Calculated properties

DFT (LDA) predicts that Sr2ZrPbO6 [P4/mmm] (on the lattice of Ba2ZrPbO6) has an elastic constant C33 of 261.3 GPa, an elastic constant C44 of 59.55 GPa, a Poisson's ratio (Hill average) of 0.265, a longitudinal speed of sound in a polycrystal of 5.950 km/s, a transverse speed of sound in a polycrystal of 3.367 km/s and an elastic Debye temperature of 453.9 K.
GFN1-xTB (tight binding) predicts that AgCu₂Cl₃ [#119] has an elastic constant C33 of 64.99 GPa and an elastic constant C44 of 12.79 GPa.
PBE+D3(BJ) gives SnReS4 [P-6m2] an elastic constant C33 of 51.15 GPa, an elastic constant C44 of 1.51 GPa and a Poisson's ratio (Hill average) of 0.383.
DFT (PBEsol) predicts that Mg₂Zn₂S₃Se [#156] has an elastic constant C33 of 112.0 GPa, an elastic constant C44 of 17.81 GPa, a Poisson's ratio (Hill average) of 0.343, a longitudinal speed of sound in a polycrystal of 5.225 km/s, a transverse speed of sound in a polycrystal of 2.552 km/s and an elastic Debye temperature of 306.2 K.